[vdW-DF-C09] SbF4 [P1]: directionally averaged hole effective mass (harmonic mean) = 1.727 m₀
[r2SCAN] gamma-Ge3N4 [Fd-3m], -2.4% (110) biaxial strain: directionally averaged hole effective mass (harmonic mean) = 0.862 m₀, median optical transition energy = 8.827 eV, average in-plane stress (σ_xx + σ_yy)/2 (tensile > 0) = -15.42 GPa
[r2SCAN+D3(BJ)] anorpiment (As2S3), pressurized to 1 GPa: directionally averaged hole effective mass (harmonic mean) = 1.217 m₀, median optical transition energy = 5.268 eV
[LAK] Rb4CdAs2 [R-3m], lattice parameters set to K4CdAs2 values: directionally averaged hole effective mass (harmonic mean) = 1.755 m₀
[MS-B86bl] Mg2CuAs2O8 [P-1] (remark: doubtful): directionally averaged hole effective mass (harmonic mean) = 3.424 m₀
[HSE06+D3] Ne [Fm-3m] (remark: doubtful: two programs disagree under rVV10): directionally averaged hole effective mass (harmonic mean) = 5.585 m₀
[PBEsol] Mg2Si2SbPAs2 [P1]: directionally averaged hole effective mass (harmonic mean) = 0.229 m₀
[r2SCAN+D4] CdBi2S4 [R-3m]: directionally averaged hole effective mass (harmonic mean) = 1.440 m₀
[PBEsol] Mg4SiGe3P2As6 [P1], -0.75% uniaxial deformation along [001]: directionally averaged hole effective mass (harmonic mean) = 0.203 m₀, strain-induced change in total energy = 0.273 meV per atom, longitudinal stress in uniaxial tension (+) or compression (−) = -0.482 GPa
[PBEsol] CaCuAuGeS4 [C2]: directionally averaged hole effective mass (harmonic mean) = 0.927 m₀
[PBEsol] body-centered tetragonal BN: directionally averaged hole effective mass (harmonic mean) = 0.683 m₀
[WC] InScZnO4 [R3m]: directionally averaged hole effective mass (harmonic mean) = 0.836 m₀
[GAM] C8H9NOS [P-1], pressurized to 1.5 GPa: directionally averaged hole effective mass (harmonic mean) = 2.567 m₀
[PBEsol] CaMgS2 [Pmmn]: directionally averaged hole effective mass (harmonic mean) = 0.593 m₀, polycrystalline shear modulus in the Voigt-Reuss-Hill approximation = 16.99 GPa, E_VRH = 46.50 GPa, Poisson's ratio ν_H in the Hill approximation = 0.368, longitudinal sound velocity v_l (polycrystalline) = 5.669 km/s
[SOGGA] ordered SnTe0.125S0.875 [Cm]: directionally averaged hole effective mass (harmonic mean) = 0.925 m₀
[PBEsol+SOC] Gd2Si2O7 [C2/m] (remark: doubtful): directionally averaged hole effective mass (harmonic mean) = 1.265 m₀
[PBEsol] CuAgSbO3 [Pc], pressurized to 2.5 GPa: directionally averaged hole effective mass (harmonic mean) = 3.232 m₀
[MS-B86bl] Sc3GaAl4N8 [Cm] (remark: doubtful): directionally averaged hole effective mass (harmonic mean) = 3.648 m₀
[vdW-DF-cx] PbSrPBr [R3m], +1% uniaxial deformation along [1-100]: directionally averaged hole effective mass (harmonic mean) = 0.724 m₀
[LDA] Cl [Pbca] (remark: doubtful: it relaxed to a cell whose proportions differ from the given one's by over 8%): directionally averaged hole effective mass (harmonic mean) = 1.885 m₀
[PBEsol] TlCu7O4 [C2/m]: directionally averaged hole effective mass (harmonic mean) = 0.345 m₀
[r2SCAN] CsCl3 [R-3m]: directionally averaged hole effective mass (harmonic mean) = 2.154 m₀, elastic modulus C11 = 11.35 GPa, elastic modulus C12 = 8.45 GPa, elastic modulus C13 = 6.37 GPa, elastic modulus C33 = 11.04 GPa
[GFN1-xTB (tight binding)] brookite TiO2 [Pbca], shear strain of +3.6% between the [001] and [100] directions: directionally averaged hole effective mass (harmonic mean) = 2.950 m₀, strain-induced change in total energy = 2.634 meV per atom, shear stress τ = 2.424 GPa [observed: unstrained TiO2 (anatase, I41/amd): hole mass = 0.8 m_e]
[LDA] Ga5Al3Se5S3 [P3m1], at 6 GPa: directionally averaged hole effective mass (harmonic mean) = 0.340 m₀